First-principles data

We ran PBEsol on r²SCAN geometries on Ir substituted at the W position in non-crystalline W50Si20N30 (mean over sites) (remark: not checked against measurements; a learned potential made the glass; the glass settled further at some sites; other atoms move most in some hops; sites were chosen for an easy hop of the host's atom) and found that its energy barrier for hopping into an adjacent W vacancy is 0.75 eV and its vacancy-hop activation energy relative to W self-diffusion (migration barrier difference minus binding energy) is -0.98 eV.

When P21/c ZrO2 co-doped with 3.12% La on the cation sublattice and 1.56% Cl on the anion sublattice (stress-free, one quasi-random Zr31LaO63Cl cell) is calculated with LDA (remark: not checked against measurements), the minimum pseudocubic lattice parameter is 5.111 Å, the intermediate edge length of the pseudocubic cell is 5.226 Å and the maximum pseudocubic lattice parameter is 5.231 Å.

When the gas-phase dissociative electron attachment e⁻ + SiMe3F → SiMe3⁻ + F is calculated with CCSD(T)//ωB97X-D3(BJ) (remark: not checked against measurements), the Eth (thermochemical, 0 K) is 5.98 eV.

We ran HSE06-D3(BJ)//r²SCAN+rVV10 on the etch step (*O)2ZrF2 + HCl(g) → (*O)ZrClF2···*OH (HCl adding across the Zr-O back bond; once the site has reacted with 1 HF; Zr in place of the reacting Si atom; the site also has a dative bond to *OH) on α-cristobalite SiO2(101) at a single-silanol coverage of 4.9 groups/nm² (1.63 nm² cell) (remark: r2SCAN+rVV10 missed its lab check on barriers) and found that its barrier height ΔE‡ above the adsorbed pre-reaction complex is 0.20 eV, its barrier height relative to the separated reactants is -0.18 eV, its reverse barrier height is 0.35 eV and its effective activation energy Ea,eff (greatest rise from any state to any later state) is 0.20 eV.

We ran r²SCAN+rVV10//rev-vdW-DF2 on AlH2I(a) → AlH2(a) + I(a) on RhAl(110)-Al/Rh (remark: the same calculation in rev-vdW-DF2 missed its lab check; the barrier may be far too high, as the path may not begin at the reactant's lowest pose; the saddle is mainly another motion than the bond's breaking) and found that its energy of the activated complex relative to the reactant in the gas phase is -2.93 eV.

We ran rev-vdW-DF2 on CH3Br* ⟶ CH3* + Br* at the Al-terminated (110) facet of γ-phase TiAl (remark: not checked against measurements) and found that its ΔEr (each adsorbed species calculated separately) is -1.23 eV.

We ran LAK ΔSCF on r²SCAN geometries on an In atom (with a share of the trapped electrons; neighbours O at 2.20, 2.30 and 2.45 Å; nearest metal Ga at 3.03 Å; 2.65 Å from the defect) at interstitial H (charge -1; as a hydroxyl; nearest metals Zn at 2.4 Å, In at 2.7 Å, In at 2.8 Å, Ga at 2.8 Å and Ga at 3.0 Å) in amorphous In-Ga-Zn oxide (In:Ga:Zn = 1:3:2) (remark: not checked against measurements; a learned potential made the glass; it may ionize in a larger cell; metals trap two of the electrons, and in HSE06 such forms are almost never as stable as charge +1; without the cell's charged background, about 0.2 eV higher per unit of positive charge) and found that its In 3d core-level binding energy shift relative to the In average in the defect-free film is -0.64 eV.

We ran HSE06-D3(BJ)//r²SCAN+rVV10 on the reaction [C5H7O2]* + MoO2Cl2 → Cl* + [C5H7O2]MoO2Cl* at a full inhibitor layer of acetylacetone (enol) (bound by Hacac + OH* → C5H7O2* + H2O; 3.6 per nm²), less one molecule per cell, on amorphous Al2O3 with 7.2 OH/nm² (1.11 nm² cell) (remark: not checked against measurements; a surface atom is drawn up, over an unknown barrier; from a constrained structure, not a true saddle; one patch of a glass that a learned potential made; the slab has a lower form; the top may be a constrained point on the way into the layer) and found that its TS energy relative to separated reactants is 0.10 eV and its barrier height measured from the adsorbed state is 0.56 eV.

When C on O's site with added F near the interface of amorphous SiO2 on amorphous InGaZnO4 (model 2) (4.0 Å into the amorphous InGaZnO4 from interface 1) is calculated with HSE (remark: one site in one model; includes a wider rearrangement of the stack; an unsure charge correction; not checked against measurements), the passivation reaction energy referenced to F2 molecules, with the Fermi level at mid-gap of amorphous InGaZnO4 (negative = exothermic) is -2.95 eV and the passivation reaction energy with HF as source and 1/2 H2 as by-product, EF at mid-gap of amorphous InGaZnO4 (negative if exothermic) is -0.04 eV.

When the reaction PdH2(g) + e⁻ → PdH(g) + H⁻(g) is calculated with r²SCAN-D4//ωB97X-D3(BJ) (remark: not checked against measurements; a species has a lower, rearranged form), the Eth (thermochemical, 0 K) is 0.67 eV.

We ran rev-vdW-DF2 on the surface reaction H2O(ads) + Cl(ads) → HCl(ads) + OH(ads) on Ni-terminated δ-Ni2Si(100) in the b < a < c setting (remark: this method missed its lab check; a lower minimum lies just before the saddle; the top lies below the separated reactants or products) and found that its Ea relative to separately adsorbed reactants is 0.67 eV.

When an In atom (neighbours O at 2.09, 2.13, 2.16, 2.17 and 2.35 Å; H at 1.90 Å; nearest metal In at 3.05 Å; 1.9 Å from the defect) at interstitial H (charge -1; as H on metal; nearest metals In at 1.9 Å, In at 2.0 Å, In at 3.2 Å, In at 3.4 Å and In at 3.5 Å) in a-InGaO (In:Ga = 3:1) is calculated with LAK ΔSCF on r²SCAN geometries (remark: not checked against measurements; a learned potential made the glass; usually not the lowest form at this charge; without the cell's charged background, about 0.2 eV higher per unit of positive charge), the In 3d core-level binding energy shift relative to the In average in the defect-free film is -0.37 eV.